{"compound": "Mg₁₂In₆Ga", "space_group": "R3̄", "method": "r2SCAN", "indium 5s occupation number per atom": 1.5, "occupied In 5s band center relative to the Fermi level [eV]": -5.46, "indium 5p occupation number per atom": 3.1, "occupied In 5p band center relative to the Fermi level [eV]": -2.92, "gallium 4s occupation number per atom": 1.5, "occupied Ga 4s band center relative to the Fermi level [eV]": -5.54}
{"compound": "Ni₁₉Ge₁₂", "space_group": "C2", "method": "r2SCAN", "average atomic basin volume of nickel from Bader analysis [Å3]": 11.2, "average atomic basin volume of germanium from Bader analysis [Å3]": 14.2}
{"compound": "CaNbB4", "space_group": "P6/mmm", "method": "r2SCAN", "closest B–B contact distance [Å]": 1.80, "shortest Nb–B distance [Å]": 2.46, "shortest Ca–B distance [Å]": 2.74}
{"compound": "Na₂HoTmSe₄", "space_group": "P2/m", "method": "r2SCAN+rVV10", "remark": "4f levels left out", "convex hull distance ΔE_hull [meV per atom]": 0.0, "calculated density [g cm⁻³]": 5.88}